First-principles data

| Compound | System | Method | Remark | Quadrupole coupling C_Q of ¹⁷O [MHz] | Field-gradient asymmetry η |
|---|---|---|---|---|---|
| a-InGaZnO4 (cooling rate 3 K/ps) | O atom (bonded to 2 In and 1 Ga; 3.51 Å from the defect) at interstitial H (charge -1; as H on metal; nearest metals Zn at 1.8 Å, In at 1.9 Å, Zn at 2.5 Å, In at 3.4 Å and Zn at 3.5 Å) | r²SCAN | such values missed their lab check; a learned potential made the glass; usually not the lowest form at this charge; includes a lasting rearrangement of the glass | 5.64 | 0.17 |